Computed values

| Formula | Space group | Theory | Density [g/cm3] | Mean distance to the closest neighbouring atom [Å] | Lattice parameter a [Å] | Unit cell dimension c [Å] | Average distance from Ba to its 8 nearest neighbors [Å] | Average distance from Sr to its 8 nearest neighbors [Å] |
|---|---|---|---|---|---|---|---|---|
| Ba2SrSiO5 | I4/mcm | r2SCAN | 5.398 | 2.100 | 7.202 | 11.16 | 2.781 | 2.935 |